First-principles data

We ran DFT (r2SCAN) on Fe2 Sc2 Zr3 (space group C2/m) and found that its G-modulus is 36.2 GPa, its Young's modulus (Y) is 95.2 GPa, its transverse contraction ratio is 0.32, its D_calc is 5.68 g/cm³, its bulk modulus B is 86.0 GPa and its universal anisotropy is 0.30. We ran DFT (r2SCAN) on CuSbSe (space group P213) and found that its spectral reflectance R(λ) at 450 nm is 57 %, its spectral reflectance R(λ) at 550 nm is 49 %, its spectral reflectance R(λ) at 633 nm is 51 % and its spectral reflectance R(λ) at 650 nm is 53 %. We ran r2SCAN+U+rVV10 on Br4 Co1 K1 Rb1 (space group P21/m) and found that its calculated minimum vertical gap between the valence and conduction bands is 3.33 eV. We ran r2SCAN+rVV10 on Am1 Br6 Cs2 Cu1 (space group Fm-3m) and found that its magnetic moment per atom is 0.60 μ_B/atom. When F6 Re1 Tl2 (space group P-3m1) is calculated with DFT (r2SCAN), the band gap pressure coefficient is -8.3 meV/GPa, the calculated band gap volume deformation potential is 0.28 eV, the calculated slope of the minimum direct gap vs. ln(V/V0) is 0.19 eV, the volume dependence of the magnetic moment, ∂ln m/∂ln V is 0.00 and the bulk modulus B is 33.5 GPa. We ran DFT (r2SCAN) on Ca3 Ga2 In1 Mg3 (space group P-62m) and found that its interband ε2 at 0.5 eV is 39, its interband ε2 at 0.75 eV is 21, its interband ε2 at 1 eV is 16, its interband ε2 at 1.25 eV is 37, its interband ε2 at 1.5 eV is 39 and its interband ε2 at 2 eV is 19. We ran r2SCAN+rVV10 on Au1 Bi1 Ca1 (space group F-43m) (remark: metallic, and in good metals electrons carry most of the heat) and found that its electronic thermal conductivity at 300 K from the Wiedemann–Franz law (r2SCAN) is 20 W m⁻¹ K⁻¹, its B/G is 2.11, its longitudinal elastic wave velocity (vl) is 3.30 km/s, its transverse wave speed cT is 1.78 km/s, its average sound velocity is 1.98 km/s, its Debye temperature is 197 K and its theoretical minimum κL is 0.42 W m⁻¹ K⁻¹. We ran r2SCAN+rVV10 on S3 Th1 (space group P21/m) and found that its average electron effective mass is 0.89 m_0. When Ga2 Ta1 (space group Cmcm) is calculated with DFT (r2SCAN), the DOS at EF is 0.32 per eV per atom. When Ce1 Li2 Rb2 Se4 (space group C2/m) is calculated with r2SCAN+rVV10, the energy separation ΔE to the next valence band is 0.04 eV. We ran r2SCAN+rVV10 on C12H11ClO4S (space group P-1) and found that its energy separation ΔE to the next valence band is 0.19 eV. When Hf2Pd4Cu3 (space group C2/m) is calculated with DFT (r2SCAN), the interband ε2 at 0.5 eV is 59, the interband ε2 at 0.75 eV is 31, the interband ε2 at 1 eV is 18, the interband ε2 at 1.25 eV is 19, the interband ε2 at 1.5 eV is 19 and the interband ε2 at 2 eV is 21.